Simulation summary

cubic BN(110) slab [F-43m], d_slab = 19.1 Å by LDA => E_vac − E_CBM 4.58 eV; vs measured: BN (cubic, F-43m): electron affinity = -0.3 eV
orthorhombic CsTlP2S6(100) slab [Imm2], d_slab = 10.6 Å by PBE => E_vac − E_CBM 3.96 eV
rock salt YbS(001) slab [Fm-3m], d_slab = 17.0 Å by SCAN (remark: 4f levels left out) => E_vac − E_CBM 3.03 eV
CuPt-ordered GaP0.5As0.5(11-20) slab, d_slab = 8.0 Å by PBE => E_vac − E_CBM 3.97 eV